Crystal; Symmetry; Functional; Volume [Å³/atom]
Ag5Si (silver silicide); P-62m, #189; DFT (r2SCAN); 16.8